Simulation summary

HSE run on 2H-AlN, Cd incorporated on the Al sublattice, charge +1, spin 1, about C1 symmetry, nucleus: Cd with 4 N at 2.08 to 2.23 Å, part of the defect, 2.2 Å from the atom with the most spin (remark: the isotropic part lacks core polarization) finished: smallest-magnitude eigenvalue of the ¹¹¹Cd hyperfine tensor A = 494 MHz, second-largest-magnitude principal value of the ¹¹¹Cd hyperfine tensor = 500 MHz, principal component of the ¹¹¹Cd A tensor largest in absolute value = 575 MHz